Computed values

Calculations on AgSnTe2 in I41/amd with r2SCAN yield a D_calc of 7.15 g/cm3, an E_compound − E_competing phases of 33 meV/atom and a D(EF) of 0.44 per eV per atom.